Simulation summary

An O atom (bonded to 1 In and 2 Ga; 3.53 Å from the defect) at an O vacancy (charge 0; the missing O was bonded to 1 In and 2 Ga; nearest metals Ga at 1.6 Å, Ga at 1.8 Å, In at 2.3 Å, Zn at 2.9 Å and Zn at 3.0 Å) in amorphous InGaZnO4 was studied in r2SCAN (remark: such values missed their lab check; a learned potential made the glass), where its quadrupole coupling C_Q of ¹⁷O equals 5.60 MHz and its field-gradient asymmetry η equals 0.14.